DFT results

Q: What does MACE-MPA-0 (machine-learned potential) give for the (100) surface of Al3N2As (space group Imm2) (8.2 Å film)?
A: The specific surface energy is 1.09 J/m².

Q: What does MACE-MPA-0 (machine-learned potential) give for a (100)-oriented surface of Al4NiZn (space group #97) (film thickness 9.1 Å)?
A: The specific surface energy is 0.99 J/m².